a fcc Co(110) slab (t_film = 6.1 Å) was studied in PBEsol, where its net magnetic moment μ equals 1.69 μ_B/atom.